DFT results

r2SCAN gives the (100) face of BaRhGe<sub>3</sub> (space group I4mm) (6.8 Å thick film) a work function Φ of 3.52 eV.
PBEsol predicts that the (010) surface of Y2PdGa2 (space group C2/m) (6.4 Å film) has a work function Φ of 3.80 eV.
N12 gives the (110) face of Mg<sub>4</sub>ZnSn<sub>3</sub> (space group P4/mmm) (11.3 Å thick film) a work function Φ of 3.62 eV.
PBEsol gives the (11-20) face of Mn<sub>3</sub>Co<sub>3</sub>Si<sub>2</sub> (space group R3m) (9.8 Å thick film) (remark: doubtful: the cells may be in different spin or electronic states, so their differences needn't come from the stated change) a work function Φ of 4.85 eV.